Computed values

crystal; space group; case; functional; result
Y3RhIn2Al3; P31m; Fe substitutional on Al (Fe_Al), 1 out of 9; r2SCAN meta-GGA; "density of states within about 0.4 eV of the Fermi level 0.446 states/eV per atom; spin polarisation near the Fermi level -3.74 %; net spin moment of the cell 3.294 μB; largest spin moment on one atom 3.227 μB"
La2Co3Ir; R-3m; -; rMS-RPBEl; density of states within about 0.4 eV of the Fermi level 1.247 states/eV per atom
BaAuIn3; I4mm; neutral vacancy on the In sublattice (V_In) (4-fold site), 25-atom simulation cell; r2SCAN meta-GGA; density of states within about 0.4 eV of the Fermi level 0.425 states/eV per atom
Cu13Zn3; P-6m2; Ga substitutional on Zn (Ga_Zn) (site 1 of 2), 1 out of 9; DFT (PBEsol); density of states within about 0.4 eV of the Fermi level 0.290 states/eV per atom
Ba2Au5As3; C222; -; optB88-vdW; density of states within about 0.4 eV of the Fermi level 0.315 states/eV per atom
NiAl7; Fm-3m; -; r2SCAN+SOC; density of states within about 0.4 eV of the Fermi level 0.409 states/eV per atom
CaSn2; R-3m; -; rVV10; density of states within about 0.4 eV of the Fermi level 0.220 states/eV per atom
SnGe13; Imm2; neutral Ge vacancy (site 2 of 7), 28-atom cell; GFN1-xTB (tight binding); density of states within about 0.4 eV of the Fermi level 0.259 states/eV per atom